DFT results

## decomposition SiICH3* → CH3* + SiI* on Si/Ti-terminated C54-structured TiSi2(131) (axes a < b < c)
r2SCAN+rVV10//rev-vdW-DF2 results
remark: the same calculation in rev-vdW-DF2 missed its lab check
forward activation barrier from the adsorbed reactant: 1.47 eV

## dissociation of adsorbed Al(N(CH3)2)3I into adsorbed Al(N(CH3)2)2I and adsorbed N(CH3)2 on Al-terminated D0₂₃-ZrAl3(110)
r2SCAN+rVV10//rev-vdW-DF2 results
remark: the same calculation in rev-vdW-DF2 missed its lab check
forward activation barrier from the adsorbed reactant: 0.39 eV

## PtO(CH2CHCH2)* → Pt(CH2CHCH2)* + O* on Pt(111)
rev-vdW-DF2 results
remark: this method missed its lab check
forward activation barrier from the adsorbed reactant: 0.02 eV

## C2* decomposition to 2 C* over rhodium (100)
r2SCAN+rVV10//rev-vdW-DF2 results
remark: the same calculation in rev-vdW-DF2 missed its lab check
forward activation barrier from the adsorbed reactant: 0.79 eV

## reaction Ir(C2H4)2(Cp)* → Ir(cyclo[CCHCHCHCH])(C2H4)2* + H* on Ir(211) precovered with 7.7 NH per nm², in-plane cell area 1.82 nm²
r2SCAN+rVV10//rev-vdW-DF2 results
remark: the same calculation in rev-vdW-DF2 missed its lab check on clean surfaces' barriers; an adsorbate's ring lies on the surface, and has nearly left its metal
forward activation barrier from the adsorbed reactant: 1.13 eV

## the reaction Ru(hfac)2(CO)2* → Ru(hfac)2(CO)* + CO* on Ru(0001) precovered with 5.0 O per nm², 1.59 nm² cell, hfac: hexafluoroacetylacetonate
r2SCAN+rVV10//rev-vdW-DF2 results
remark: the same calculation in rev-vdW-DF2 missed its lab check on clean surfaces' barriers
forward activation barrier from the adsorbed reactant: 0.12 eV
ETS(covered) − ETS(clean), both relative to the gas phase: 0.93 eV

## TaCl5* → TaCl4* + Cl* elementary reaction on Al-terminated Al3Ta ((110) facet) with an Cl precoverage of 7.2 per nm², in-plane cell area 1.4 nm²
r2SCAN+rVV10//rev-vdW-DF2 results
remark: the same calculation in rev-vdW-DF2 missed its lab check on clean surfaces' barriers; the surface itself rearranges; the layer rearranges into a lower form than its reference; the barrier may be far too high, as the path may not begin at the reactant's lowest pose; counts from the reactant's rearranged layer; may include a further rebuilding of the surface; DFT didn't follow the whole path
forward activation barrier from the adsorbed reactant: 1.28 eV

## dissociation of adsorbed CH3Br into CH3* and Br* on Si-terminated Mo5Si3(110)
r2SCAN+rVV10//rev-vdW-DF2 results
remark: the same calculation in rev-vdW-DF2 missed its lab check
forward activation barrier from the adsorbed reactant: 0.28 eV
energy of the activated complex relative to the reactant in the gas phase: -0.41 eV

## elementary step SiI2OC(CH3)(CHC(CH3)(O))* → SiI2* + acac* on Ni/Si-terminated NiSi(010), axis setting b < a < c, acac: acetylacetonate
r2SCAN+rVV10//rev-vdW-DF2 results
remark: the same calculation in rev-vdW-DF2 missed its lab check; the saddle has no imaginary mode on a rigid slab; the barrier may be too low, as DFT didn't follow the whole path
forward activation barrier from the adsorbed reactant: 0.91 eV

## dissociation of adsorbed CH3CHC to adsorbed CH2CHC and H on Sc/Si-terminated ScSi(010) (unit cell with c < a < b)
r2SCAN+rVV10//rev-vdW-DF2 results
remark: the same calculation in rev-vdW-DF2 missed its lab check
forward activation barrier from the adsorbed reactant: 0.94 eV

## surface reaction SiH2Cl2* → SiHCl2* + H* over IrSi(011), Si-terminated, axes b < a < c, with a preadsorbed F density of 10.2 per nm², in-plane cell area 1.57 nm²
rev-vdW-DF2 results
remark: this method missed its lab check on clean surfaces' barriers; the surface itself rearranges; the layer rearranges into a lower form than its reference; an adsorbed state may be short-lived; it may split as it lands; the layer has a lower arrangement that the search missed; counts from the reactant's rearranged layer; the search may have missed a lower arrangement of the layer; may include a further rebuilding of the surface
forward activation barrier from the adsorbed reactant: 0.44 eV

## Ta(CH2)(CH3)(ads) → Ta(CH3)(ads) + CH2(ads) on ε-TaN(10-11) (N termination)
rev-vdW-DF2 results
remark: this method missed its lab check
forward activation barrier from the adsorbed reactant: 0.69 eV

## HCOOH* → HCOO* + H* on Mo(110) precovered with 2.9 (CH3)3CN/nm², in-plane cell area 1.75 nm²
r2SCAN+rVV10//rev-vdW-DF2 results
remark: the same calculation in rev-vdW-DF2 missed its lab check on clean surfaces' barriers
forward activation barrier from the adsorbed reactant: 0.43 eV
reverse barrier height, Eb,rev, from products at infinite separation on the surface: 1.97 eV

## elementary step Al(C2H5)3I* → Al(C2H5)2I* + C2H5* over Al/Cu-terminated CuAl2(101) (θ phase)
optB88-vdW//rev-vdW-DF2 results
remark: the same calculation in rev-vdW-DF2 missed its lab check; the surface itself rearranges; the barrier may be too low, as DFT didn't follow the whole path
forward activation barrier from the adsorbed reactant: 0.54 eV

## H transfer to the surface (SiH4* → SiH3* + H*) on the Si-terminated (112) slab of tetragonal WSi2 with a preadsorbed W layer of 18.5 atoms nm⁻², in-plane cell area 1.24 nm²
RPBE//rev-vdW-DF2 results
remark: an adsorbed state may be short-lived; it may split as it lands; the surface itself rearranges; the layer rearranges into a higher form than its reference, and a lower one may exist; the layer is metastable; only an estimate, as no saddle converged
forward activation barrier from the adsorbed reactant: 0.49 eV

## the reaction AlH3(N(CH3)3)* → AlH2(N(CH3)3)* + H* on Al/Ni-terminated NiAl(110) precovered with 3.7 (Cp) per nm², 1.64 nm² cell
RPBE//rev-vdW-DF2 results
remark: the layer rearranges into a higher form than its reference, and a lower one may exist; the reactant is unbound in this method, so this means little
forward activation barrier from the adsorbed reactant: 0.11 eV